{"formula": "bare W(110)", "case": "MoCl5 adsorbed on a full inhibitor layer of 1-hexyne (bound by BuCCH → C6H9* + ½ H2; 5.4 per nm²), less one molecule per cell,, 1.48 nm² cell", "xc": "r2SCAN+rVV10", "remark": "the adsorbed precursor is ionized, so this holds only at about one per cell", "smallest separation between an Cl atom of the molecule and an H atom of an inhibitor [Å]": 2.70, "vertical distance of the precursor's Mo above the undisturbed layer's highest heavy atom [Å]": 0.9, "adsorbate net charge from Bader analysis [e]": -0.62}